First-principles data

* rearranged m-HfO$_{2}$(001) slab with HCl adsorbed on the bare surface at an areal density of 2.8 nm⁻², 1.05 nm² surface cell: RPBE//r2SCAN+rVV10 vacuum-level shift ΔE$_{vac}$ from the unmodified surface, with the slab-interior potential as reference 0.12 eV